Simulation summary

Crystal & Space group & Case & Functional & Remark & Result \\
\hline
Fe3Ni5 & P4/mmm & at 9 GPa & GGA-PBEsol & - & computed energy band gap 0.00 eV \\
SrV2MoO8 & C2/m & - & GGA-PBEsol & doubtful: it relaxed to a cell whose proportions differ from the given one's by over 8% & E_f -2.48 eV atom⁻¹ \\
Cu2HgSc2S5 & Cm & - & MACE-MPA-0 (machine-learned potential) & - & atomic volume 22.5 A^3/atom \\
Li9Mg2CoO3 & P-3m1 & - & HSE & doubtful: it includes the strain energy of another functional's geometry & E_f -0.77 eV atom⁻¹ \\
Hf2Ir2Co2InAl & P-4m2 & - & PET-OMat-S (machine-learned potential) & - & atomic volume 15.7 A^3/atom \\
TiRu2MoN4 & P-3m1 & at 9 GPa & GGA-PBEsol & - & density of states N(E) averaged over approximately EF ± 0.2 eV 0.747 states/eV per atom \\
C7H3ClN2O2 & P-1 & +2.25% biaxial strain in the (001) plane, other dimensions held & r2SCAN+rVV10 & - & reciprocal of the direction-averaged inverse hole effective mass 3.154 mₑ; energy relative to the unstrained structure 0.807 meV atom⁻¹; half-trace of the in-plane stress tensor (compression negative) 0.459 GPa \\
MoW3S7Te & P3m1 & - & optB86b-vdW & - & atomic volume 18.8 A^3/atom \\